Simulation summary

Zr(NEtMe)4 adsorbed on α-cristobalite SiO2(101) with 2.4 OSiMe3 and 2.4 OH per nm², intact molecule, surface coverage 0.61 nm^-2
functional: r2SCAN+rVV10
remark: one of several forms of this termination
surface deformation energy: 0.11 eV
adsorbate deformation energy: 0.08 eV
interaction energy of the deformed adsorbate and surface: -1.09 eV
dispersion component of the adsorption energy from the nonlocal correlation functional: -0.82 eV

a free-standing (-201) film of 8 cation layers cut from β (C2/m) Ga2O3, indexed on a 12.2 × 3.0 × 5.8 Å cell, bare
functional: r2SCAN+rVV10
remark: not checked against measurements; the k-mesh can miss a band edge
average ionization potential of the two surfaces: 8.02 eV
electron affinity averaged over both surfaces: 5.20 eV
calculated bandgap energy (counting any surface states): 2.82 eV

NiSi [Pnma], random distribution of silicon vacancies, 6% of Si sites, equivalent to 3.1 per 100 total lattice sites
functional: GGA-PBEsol
remark: a cell changed shape, which a film might not allow
density: 6.08 g/cc
volume dilatation referred to a perfect lattice of as many sites (uncertain by no less than 0.5 percentage points): -1.9 %

InP (F-43m) with Se replacing 3.12% of the P atoms (6.1×10²⁰ cm⁻³), periodic impurity array (q = 0), undoped r2SCAN+rVV10 latt. params., w/o SOC
functional: TASK on r2SCAN geometries
remark: the same calculation in HSE06 missed its lab check
calculated ΔEg on doping (host-like band edges): -0.039 eV

CH3O on Ru(0001) with 11.8 preadsorbed O atoms per nm², slab cell with a surface area of 1.02 nm²
functional: rev-vdW-DF2
d_min(O–Ru), adsorbate O to surface Ru: 2.12 Å
length of the C–H bond in the adsorbed state: 1.10 Å
length of the C–O bond in the adsorbed state: 1.44 Å

reaction cyclo[CH(SiCl3)CHCHCHCH]* → cyclo[CH(SiCl2)CHCHCHCH]* + Cl* on Si-terminated C49-TiSi2(021) (axes a < c < b)
functional: r2SCAN+rVV10//rev-vdW-DF2
remark: the same calculation in rev-vdW-DF2 missed its lab check; DFT didn't follow the whole path
forward barrier Ea,fwd, referenced to the adsorbed reactant: 0.76 eV
energy of the activated complex relative to the reactant in the gas phase: -0.61 eV

Ca2MgPt2 [Immm], single-crystalline, specularity parameter p = 0, average over crystal orientations
functional: r2SCAN + SOC + a Boltzmann size-effect model
remark: not checked against measurements; its bulk resistivity comes from a calculation that missed its lab check
line resistivity at 295 K (5 nm CD, aspect ratio 1): 45.3 μΩ-cm
line resistivity at 295 K (10 nm CD, aspect ratio 1): 28.7 μΩ-cm
line resistivity at 295 K (20 nm CD, aspect ratio 1): 20.1 μΩ-cm
line resistivity at 295 K (50 nm CD, aspect ratio 1): 15.1 μΩ-cm

a-Si3N4 with 4.3 NH2/nm² and 4.3 NH/nm², reaction N-H* + CoCp2 → N-Co(C5H5)* + CpH (CoCp2 = bis(cyclopentadienyl)cobalt), A = 1.16 nm², P = 10 Pa
functional: transition-state theory on rev-vdW-DF2//r2SCAN+rVV10
remark: this method missed its lab check on sticking probabilities; a lower path may exist; a spin crossing wasn't calculated; its edge-sharing tetrahedra may be unusually reactive; one patch of a glass that a learned potential made; the slab has a lower form
kB T² d ln k/dT for the reaction from the adsorbed state at 250 °C: 1.32 eV
log10(k/s⁻¹) from the adsorbed state at 250 °C: -1.3
common logarithm of the rate coefficient for the reverse process (per second) at 250 °C: 5.8
log10 of the reactive uptake coefficient at 250 °C: -16.2